rhombohedral Au1 Ni4 (R-3m, #166) by CHGNet 0.3.0 (machine-learned potential) -> atomic volume 12.6 Å³/atom